compound  space group  case  functional  remark  result
Pd–Cd pair (neutral atoms, isolated)  -  lowest electronic state found, relative to the separate atoms  scalar-relativistic Hartree-Fock  not checked against measurements  interaction energy (1.4 Å apart) 47.42 eV; interaction energy (1.5 Å apart) 31.19 eV; interaction energy (1.6 Å apart) 20.14 eV; interaction energy (1.8 Å apart) 8.124 eV; interaction energy (2 Å apart) 3.023 eV; interaction energy (2.2 Å apart) 0.927 eV
fluorine incorporated in place of oxygen in a low-density amorphous InGaZnO4 network (mass density 4.75 g/cm³)  -  at an O site originally bonded to Ga at 1.82 Å, In at 2.07 Å, In at 2.17 Å  HISS  a learned potential made the glass; not checked against measurements; one site in one model  transition level below conduction band (+1/-1) 0.27 eV
an antiparallel bilayer of SnS2 sliding from AbC AcB to AbC BaC stacking  -  at -4% biaxial strain, sites lettered from the bottom, anions in capitals  r²SCAN+rVV10  not checked against measurements  peak interlayer shear stress 300 MPa; 2D elastic constant C11 of one layer 110.2 N/m; 2D elastic constant C12 of one layer 31.9 N/m
wurtzite aluminum nitride  -  N_i, charge +2, spin 1/2, about C1 symmetry, nucleus: Al with 4 N at 1.86 to 1.90 Å, 4.46 Å from the atom with the most spin  DD-PBE0 on HSE06 geometries  -  quadrupole coupling eQVzz/h of ²⁷Al -4.17 MHz; net spin on the atom (in its Voronoi cell) 0.003 electrons
wurtzite AlN co-doped with Mg (8.33% of cation sites) and Si (8.33% of cation sites)  -  (0001) film at 0% biaxial strain, one quasi-random Al40Mg4Si4N48 cell  DFT (PBEsol)  not checked against measurements  lattice constant a 3.119 Å; lattice constant c 4.993 Å
a free-standing (10-10) film of 6 cation layers cut from wurtzite (P63mc) ZnO  -  in-plane lattice relaxed, with areas as cut, bare  LDA on r²SCAN+rVV10 geometries  not checked against measurements  surface energy (mean of both faces) 1.15 J/m²; energy relative to the bulk wurtzite (P63mc) phase 200.3 meV per cation; magnitude of the difference between its faces' vacuum levels 0.00 eV
rutile (titania)  -  Zn_Ti, charge 0  DFT (r2SCAN)  such values missed their lab check  initial-state O 1s binding-energy shift from the perfect crystal (mean over 2 atoms 2.0 Å from the defect's centre, the 3rd highest in value of 3 sorts there) -0.14 eV; initial-state O 1s binding-energy shift from the perfect crystal (mean over 2 atoms 2.0 Å from the defect's centre, the 2nd highest in value of 3 sorts there) -0.02 eV; initial-state O 1s binding-energy shift from the perfect crystal (one atom 2.0 Å from the defect's centre, the highest in value of 3 sorts there) 0.05 eV; initial-state O 1s binding-energy shift from the perfect crystal (one atom 2.9 Å from the defect's centre) 1.97 eV; initial-state O 1s binding-energy shift from the perfect crystal (one atom 3.3 Å from the defect's centre, the lower in value of 2 sorts there) 0.00 eV; initial-state O 1s binding-energy shift from the perfect crystal (one atom 3.3 Å from the defect's centre, the higher in value of 2 sorts there) 0.09 eV
C3H10N2 binding to [Fe(H2O)6]³⁺ in water (giving [Fe(C3H11N2)(OH)(H2O)4]³⁺ + H2O)  -  ligand, in any protonation state: 1,3-diaminopropane  ωB97M-V/SMD//B3LYP-D4 with 12 explicit outer waters  this method missed its lab check; the method's mean absolute error on like measurements is 1.8 log units  log10 of the binding constant at 25 °C 9.1; standard Gibbs energy of reaction at 25 °C -51.9 kJ/mol
beta-silicon nitride  -  O_N–P_Si pair, charge +1, spin 1/2, on the N site with 3 Si at a mean 1.73 Å, about Cs symmetry  PBEsol on HSE06 geometries  this charge is never the stable one  net spin on all the N atoms 0.46 electrons; net spin on all the O atoms 0.00 electrons; net spin on all the P atoms 0.49 electrons; net spin on all the Si atoms 0.04 electrons
Si0.5Ge0.5(100), with OH on each dimer's Si and H on its Ge, on alternate sides of the row  -  reaction OH* + aniline → NHPh* + H2O, 1.22 nm² cell  r²SCAN+rVV10  one random arrangement of the alloy  length of the new Si-N bond in the product 1.75 Å
an isolated pair of neutral P and Pt atoms  -  lowest electronic state found, head-on collision, by centre-of-mass energy  scalar-relativistic CCSD(T)  not checked against measurements  distance of closest approach (at 300 eV) 0.821 Å; distance of closest approach (at 1000 eV) 0.584 Å
MoBr4(g) + 4 SiH(CH3)3(g) → Mo(s) + 4 SiBr(CH3)3(g) + 2 H2(g)  -  -  ωB97M-V with measured sublimation enthalpies  this method missed its lab check  reaction enthalpy at 298 K -4.39 eV
gaseous InMe(SMe)  -  name: (methanethiolato)(methyl)indium  binary-encounter-Bethe (BEB) theory on Hartree-Fock orbitals with an ωB97M-V threshold  not checked against measurements  electron-impact ionization rate coefficient (Maxwellian electrons, kT = 2 eV) 9.6e-16 m³/s; electron-impact ionization rate coefficient (Maxwellian electrons, kT = 3 eV) 5.5e-15 m³/s; electron-impact ionization rate coefficient (Maxwellian electrons, kT = 5 eV) 2.7e-14 m³/s; electron-impact ionization rate coefficient (Maxwellian electrons, kT = 10 eV) 1.2e-13 m³/s
TaCl5 on O-terminated TiN(111), with 1 ML O in the next-layer N sites and 1/3 of the O atoms capped by H  -  coverage 1.08 per nm², intact  r²SCAN+rVV10  an idealized termination; a bond of the surface opens  net Bader charge on the adsorbate -0.23 e; work function change on adsorption 1.08 eV
CH3CCH3* → CH3CCH2* + H* on the Al-terminated Al3Ti(110) surface  -  -  optB88-vdW//rev-vdW-DF2  not checked against measurements  reaction energy (each species adsorbed separately) 0.38 eV
amorphous oxide of In and Ga in the atomic ratio 1:5  -  O atom (neighbours Ga at 1.85 Å (which has 4 O), Ga at 2.16 Å (5 O), In at 2.18 Å (4 O), Ga at 2.33 Å (6 O); 2.43 Å from the defect) at an O vacancy holding one H (charge 0; as H on metal; the missing O was bonded to 3 Ga; nearest metals Ga at 1.8 Å, Ga at 2.1 Å, Ga at 2.3 Å, Ga at 3.2 Å and Ga at 3.3 Å)  DFT (r2SCAN)  a learned potential made the glass; it may ionize in a larger cell; this form is never the stable one in HSE06  net s spin on the atom (in its PAW sphere) 0.008 electrons; net p spin on the atom (in its PAW sphere) 0.073 electrons
densified a-SiO2  -  one CO molecule, at one cell's bottleneck, in a ring of 8 Si and 8 O atoms, centred 1.67 Å from the nearest atom of the undisturbed glass, closest contact C to O 2.42 Å  transition-state theory on r²SCAN+rVV10  not checked against measurements; the glass is a bond-switching model; uncertain by an order of magnitude or more; a real film may be far more permeable  log10 of the permeability in mol/(m s Pa) (that cell's, dilute gas, 25 °C) -44.2; log10 of the permeability in mol/(m s Pa) (that cell's, dilute gas, 200 °C) -33.7; log10 of the permeability in mol/(m s Pa) (that cell's, dilute gas, 400 °C) -28.4; log10 of the permeability in mol/(m s Pa) (that cell's, dilute gas, 900 °C) -22.8
Ru (0001), bare  -  reaction RuCp2 → C10H9Ru* + H* (by C-H scission; RuCp2 = bis(cyclopentadienyl)ruthenium), 1.01 nm² cell  r²SCAN+rVV10  this method missed its lab check on barriers; a higher saddle may lie on the way; crowded by its periodic images; the adsorbed molecule has a nearly broken bond  activation barrier (from the adsorbed state) 0.63 eV
scandium trialuminide  Pm-3m  unsupported 0.71-nm-thick nanosheet with (111) faces, made, 3 atomic layers, with 3.5 Cl atoms/nm² adsorbed in an ordered layer on the top face, 300 K, current along [10-1]  DFT (r2SCAN)  not checked against measurements  ballistic conductance per width (Fermi level shifted by -0.2 eV) 3.16 G₀/nm; ballistic conductance per width (Fermi level shifted by -0.1 eV) 2.36 G₀/nm; ballistic conductance per width (Fermi level shifted by +0.1 eV) 3.49 G₀/nm; ballistic conductance per width (Fermi level shifted by +0.2 eV) 3.32 G₀/nm
4H-SiC (P63mc) with Sn on 2.08% of the C sites (1.0×10²¹ cm⁻³)  -  periodic array of neutral dopants, site beside 4 Si (hexagonal), at the undoped r2SCAN lattice, site symmetry 3m, no spin-orbit coupling  DFT (r2SCAN)  not checked against measurements; another form is close in energy, and other methods may prefer it  shift on doping of the lowest level into which the conduction band edge splits -0.239 eV; spectral weight of the lowest level into which the conduction band edge splits 27 %; shift on doping of the second-lowest level into which the conduction band edge splits 0.041 eV; spectral weight of the second-lowest level into which the conduction band edge splits 68 %
metathesis reaction AlH(CH3)2 + SiCl4 → AlH(CH3)Cl + SiCl3CH3 in the gas phase  -  -  r²SCAN-D4//ωB97X-D3(BJ)  not checked against measurements  activation enthalpy at 298 K (from separated reactants, singlet path) 71.7 kJ/mol
amorphous oxide of In and Zn in the atomic ratio 2:1  -  O atom (bonded to 3 In; 2.58 Å from the defect) at an O vacancy holding one H (charge -1; as H on metal; the missing O was bonded to 3 In; nearest metals In at 1.5 Å, In at 2.1 Å, In at 2.4 Å, Zn at 2.4 Å and In at 3.6 Å)  HSE06 on r²SCAN geometries  such values missed their lab check; a learned potential made the glass; it may ionize in a larger cell; metals trap two of the electrons, and in HSE06 such forms are almost never as stable as charge +1; includes a lasting rearrangement of the glass  quadrupole coupling C_Q of ¹⁷O 4.90 MHz
Al3Pt2  P-3m1  Al_Pt  PBEsol + defect scattering theory  not checked against measurements  residual resistivity in the dilute limit (averaged over directions) 8.87 μΩ cm per at.%
bare W(110)  -  C atom (in C2H6Al; bonded to 3 H and Al, and to W of the surface) of the adsorbed product of the step AlMe3 → AlMe2* + Me*, coverage 0.88 per nm²  r²SCAN ΔSCF on r²SCAN+rVV10 geometries  not checked against measurements; the product may have lower forms  core-level C 1s binding-energy shift (relative to C bonded to 3 H and Al in gaseous AlMe3, after adding the adsorbate-free surface's work function) -1.11 eV; initial-state part of the C 1s shift (relative to C bonded to 3 H and Al in gaseous AlMe3, after adding the adsorbate-free surface's work function) 2.01 eV; final-state (screening) part of the C 1s shift (relative to C bonded to 3 H and Al in gaseous AlMe3, after adding the adsorbate-free surface's work function) -3.12 eV
a-InGaZnO (In:Ga:Zn = 1:3:6)  -  O vacancy (charge +1; the missing O was bonded to 2 Ga and 1 Zn; nearest metals Ga at 1.7 Å, Ga at 1.8 Å, Zn at 2.6 Å, Zn at 3.2 Å and Ga at 3.3 Å)  hybrid DFT (HSE06)  not checked against measurements; a learned potential made the glass  energy relative to the mean of the two neighbouring charge states (positive if this form is never stable) 0.87 eV
hydroxylated (0001) surface of α-Al2O3 with a bridging OH density of 15.3 nm⁻²  -  reaction Ru(chd)(CO)3 → Ru(chd)(CO)2* + CO (neutral ligand's displacement; chd = 1,3-cyclohexadiene), 1.37 nm² cell  HSE06-D3(BJ)//r²SCAN+rVV10  not checked against measurements; a higher saddle may lie on the way; a lower path may exist; the saddle may be that of another motion  activation barrier (from the adsorbed state) 1.80 eV; transition-state energy (relative to the separated reactants) 0.95 eV; reverse barrier (from the adsorbed products) 0.25 eV; overall barrier (largest rise from any state to a later one, desorption included) 1.84 eV
w-CoO(0001) with a bridging OH density of 5.7 × 10¹⁴ cm⁻² (Co native oxide model)  -  MoCl5 adsorbed on a full inhibitor layer of acetic acid (bound by AcOH + OH* → C2H3O2* + H2O; 5.7 per nm²), less one molecule per cell,, 1.40 nm² cell  r²SCAN+rVV10  it binds more strongly between the inhibitors  shortest distance from the molecule's Cl to the surface's H 2.21 Å; shortest distance from the molecule's Cl to the surface's Co 2.34 Å; height of the precursor's Mo above the undisturbed layer's top heavy atom 0.8 Å; net Bader charge of the adsorbed molecule -0.76 e
metathesis reaction MoO2Cl2 + AlH(CH3)2 → MoH(O)2Cl + Al(CH3)2Cl in the gas phase  -  -  ωB97M-V//ωB97X-D3(BJ)  -  Eckart tunneling factor at the highest transition state (100 °C) 1; Eckart tunneling factor at the highest transition state (200 °C) 1; Eckart tunneling factor at the highest transition state (300 °C) 1; Eckart tunneling factor at the highest transition state (400 °C) 1
gaseous HfCp2Cl2  -  10 Pa in 100 Pa of N2  unimolecular rate theory on PBE0-D3(BJ)  the same calculation in ωB97M-V missed its lab check on main-group rates  log10 of an upper bound on the total one-step unimolecular decomposition rate in s⁻¹ (100 °C) -31.1; log10 of an upper bound on the total one-step unimolecular decomposition rate in s⁻¹ (200 °C) -20.2; log10 of an upper bound on the total one-step unimolecular decomposition rate in s⁻¹ (300 °C) -13.0; log10 of an upper bound on the total one-step unimolecular decomposition rate in s⁻¹ (400 °C) -8.1; temperature at which an upper bound on the total one-step unimolecular decomposition rate reaches 0.01 s⁻¹ 585 °C
bare Cu(111)  -  reaction RuO4 → RuO3* + O* at a full inhibitor layer of (dimethylamino)dimethyl(octyl)silane (bound by SiMe2(nOct)(NMe2) → SiC12H28N* + ½ H2; 1.3 per nm²), 1.48 nm² cell  r²SCAN+rVV10  -  Bader charge of the reacting Ru atom at the transition state 1.54 e; Bader charge of the reacting O atom at the transition state -1.04 e
a-InGaZnO (In:Ga:Zn = 4:1:1)  -  O atom (of a hydroxyl; neighbours Zn at 2.02 Å (which has 4 O), In at 2.25 Å (5 O), In at 2.40 Å (5 O); H at 0.992 Å; 0.99 Å from the defect) at interstitial H (charge +1; as a hydroxyl; nearest metals Zn at 2.5 Å, In at 2.6 Å, Ga at 2.6 Å, In at 2.7 Å and In at 3.0 Å), 1 eV broadening, energy scale calibrated to ZnO's measured peak  LAK with a full core hole on r²SCAN geometries  not checked against measurements; a learned potential made the glass  peak cross-section of the O K-edge absorption (1st of 2 peaks) 1.02 Mb; peak cross-section of the O K-edge absorption (2nd of 2 peaks) 1.38 Mb
cubic boron arsenide  F-43m  P_B, charge +2, no free-carrier scattering  PBEsol (partly with r²SCAN force constants) + T-matrix and Boltzmann transport  the same calculation in r2SCAN missed its lab check on dopants that give free carriers; from a small supercell, whose images affect the defect strongly  threshold defect concentration (lowering the lattice thermal conductivity at 300 K by 10%) 1.3e+18 cm⁻³; threshold defect concentration (lowering the lattice thermal conductivity at 300 K by 50%) 1.6e+19 cm⁻³